Computed values

## AlGaP2 [Pmm2]
GGA-PBE results
ΔE relative to the P-4m2 ordered structure (22% unlike pairs): 0.625 meV atom⁻¹